Computed values

Crystal; Symmetry; Method; Result
ordered Hg0.25Zn3.75Ga0.5Al0.5S4Cl3; P-4; HSE06; calculated fundamental gap including spin–orbit effects 2.85 eV
Mn2Co3As; P-3m1; r2SCAN; E_f -0.2 eV atom⁻¹